- clean NiAl(110), surface Ni atom (bonded to 6 Al and 4 Ni, and to C of the adsorbate; 0.1 Å below the adsorbate-free surface's top heavy atom; one of 2 alike) beside intact adsorbed CH2, coverage 1.08 × 10¹⁴ cm⁻²: r2SCAN ΔSCF on r2SCAN+rVV10 geometries (remark: its lab check passed, but had no case like this) binding energy E_b of the nickel 2p3/2 level with respect to the Fermi energy after calibration to one experimental line 852.80 eV, E_B(Ni 2p3/2) − E_B(substrate Ni 2p3/2) -0.07 eV, Ni 2p3/2 XPS shift due to initial-state effects, measured from the substrate's own peak 0.05 eV, final-state component of the Ni 2p3/2 CLS (referenced to the substrate line) -0.12 eV
- LiF(100) surface, ligand transfer F* + Al(CH3)3 → CH3* + AlF(CH3)2, which hands CH3 to a top Li atom (originally bonded to 5 F), periodic surface cell, 1.18 nm² in area: r2SCAN+rVV10 (remark: not checked against measurements; the ligand ends on another atom) ΔE_rxn (separated reactants → separated products) 1.48 eV
- aluminum nitride, hydrogen-nitrogen pair (H_i–N_i), q = 0: DFT (r2SCAN) mean Bader charge per atom for 2 N atoms lying 3.2 Å from the defect center -2.39 e, Q_N (Bader, single atom at r = 3.8 Å from the defect centre) -2.40 e, Q_N (Bader, single atom at r = 4.3 Å from the defect centre) -2.39 e, Q_N (Bader, single atom at r = 4.4 Å from the defect centre) -2.41 e
- beta-silicon nitride, arsenic replacing nitrogen (AsN), charge +1, spin 1/2, on the N site with 3 Si at a mean 1.73 Å, about C3h symmetry, nucleus: Si with 4 N at 1.73 to 1.77 Å, 3.38 Å from the atom with the most spin, mean of 6 alike: hybrid DFT (HSE06) (remark: this charge is never the stable one; the isotropic part lacks core polarization) weakest principal silicon-29 hyperfine coupling 1.63 MHz, middle principal silicon-29 HFC value by magnitude 2.92 MHz, largest-magnitude principal value of the ²⁹Si hyperfine tensor 3.15 MHz
- P63mc GaN containing 2.7×10²¹ cm⁻³ of Ge_N substitutional defects (6.25% of N sites), periodic dopants in the neutral charge state, lattice vectors of the r2SCAN-relaxed undoped host, spin-orbit effects omitted: LAK on r2SCAN geometries (remark: not checked against measurements; the valence band edge is ill-defined) theoretical mean energy of the second-lowest minority-spin impurity band in the gap (above the valence band edge) 1.09 eV, theoretical bottom of the second-lowest minority-spin impurity band in the gap (above the valence band edge) 0.80 eV, theoretical top of the second-lowest minority-spin impurity band in the gap (above the valence band edge) 2.34 eV, filling of the second-lowest minority-spin impurity band in the gap 83 %, share on Ge of the second-lowest minority-spin impurity band in the gap 31 %, proportion of the second-lowest in-gap impurity band localised on the neighbours of Ge (minority spin) 27 %
- Al0.67Sc0.33N in the NaCl (B1) structure containing 8.33% lutetium on the metal sites, no applied stress, one SQS realization with cell contents Al28Sc16Lu4N48: DFT (LDA) (remark: the same calculation in r2SCAN+rVV10 missed its lab check) energy relative to the wurtzite phase 6.2 meV per formula unit
- a regular Hf-O bond near the interface of amorphous HfO2 on amorphous InGa3Zn2O8, 3.0 Å into the amorphous HfO2 from interface 1, total charge 0, reaction: among the atoms of Hf-O + HF, a step that breaks O-Hf, O-H, O-Hf, O-Hf, Hf-O, Hf-O and Hf-F and forms Zn-O, O-Hf, O-Hf, O-Hf, O-Hf, O-Hf, O-H, Hf-F, Hf-O, Hf-F and Hf-O: DFT (r2SCAN) (remark: one path at one site in one model; may include a change elsewhere in the stack; not checked against measurements) energy of the initial state with respect to the neutral site plus free HF -0.84 eV, E_FS − E(site⁰) − E(HF, gas) -0.78 eV
- dissociation of adsorbed CpH into adsorbed Cp and H on the Si-terminated Mo3Si(110) surface: RPBE//rev-vdW-DF2 (remark: not checked against measurements) reaction energy with each species adsorbed separately 0.26 eV
- solid ZnF2 (space group P42/mnm), etch reaction ZnF2(s) + 2 CO(g) → ZnF2(CO)2(g): HSE06-D3(BJ)//r2SCAN+rVV10 (remark: only r2SCAN+rVV10 has a lab check's verdict) overall reaction energy per atom removed 2.15 eV
- second transition state of F⁻ attack on the ZrO2 model cluster ZrF3-OZr(OH)3 in aqueous solution (Zr–O cleavage pathway), 3 further explicit waters, etchant at 1 mol/L, a path on which the metal first binds the new group; at this point: Zr-O breaks: ωB97M-V/SMD//B3LYP-D4 WBI(Zr–O_leaving) 0.06, IAO charge on the central Zr atom 1.94 e, IAO partial charge of the leaving oxygen atom -0.89 e
- gas-phase dissociative ionization e⁻ + Ge(OH)(OtBu) → Ge(OtBu) + OH⁺ + 2 e⁻: B2GP-PLYP-D3(BJ)//ωB97X-D3(BJ) (remark: not checked against measurements) 0 K thermochemical limit for the reaction 17.44 eV
- (101) face of alpha-cristobalite SiO2 with 2.4 O-bound trimethylsilyl groups and 2.4 OH groups per square nanometre, surface Si atom (bonded to O and 2 C, and to O of the adsorbate; 1.2 Å below the adsorbate-free surface's top heavy atom) beside reacted tBuCOOH (turned into C6H13O2 (with CH3 from the slab, on Si)), coverage 0.61 × 10¹⁴ cm⁻²: r2SCAN+rVV10 (remark: one of several forms of this termination; other products may be lower) bond distance R(Si–O) 1.64 angstrom, bond distance R(Si–C) 1.85 angstrom, bond length between surface Si and adsorbate O 1.65 angstrom
- gas-phase reaction C2H5Cl⁺ → CH2ClCH2⁺ (rearranged) + H, parent molecule: chloroethane: ωB97M-V//ωB97X-D3(BJ) (remark: not checked against measurements) reaction energy for dissociation at 0 K 1.04 eV
- monoclinic hafnium oxide (space group P21/c), selenium replacing oxygen (SeO), 3-fold Hf-coordinated O site, mean distance 2.08 Å, total magnetic moment 1 μB for q = +3 and 0 μB for q = +2: hybrid DFT (HSE06) (remark: it has rearranged away from the named sites; one charge is never the lowest (negative U); such values missed their lab check) emission FWHM at 0 K for electron capture in charge state +3 0.47 eV
- organosilicate glass (SiCOH) with two methyl groups to three Si (modelled as Si27C18O45H54), reaction Si-O + H2 → Si-H + H-O of one molecule with one Si-O bond, at one 1.64 Å bond picked as typical, with the attacked Si bonded to 3 O and 1 C, and the leaving O to 2 Si at an angle of 138° to the bond: transition-state theory on r2SCAN+rVV10 (remark: not checked against measurements; the glass is a bond-switching model; no tunnelling or back reaction) log10(A/s⁻¹) at 900 °C (ZPE term included in A) 10.2
- gaseous NbOBr3⁺, doublet, cation of: tribromooxoniobium: ωB97X-D3(BJ) lowest Hirshfeld atomic spin density among the Br atoms 0.01, highest bromine atomic spin population (Hirshfeld) 0.51